Simulation summary

PBEsol ΔSCF on r2SCAN+rVV10 geometries run on bare RuAl(110), surface Ru atom (bonded to 6 Al and 4 Ru, and to 2 C of the adsorbate; 0.1 Å above the adsorbate-free surface's top heavy atom) beside intact adsorbed acetylacetone (enol), coverage 1.00 per nm² (remark: its lab check passed, but had no case like this) finished: Ru 3d5/2 CLS relative to the substrate component = 0.20 eV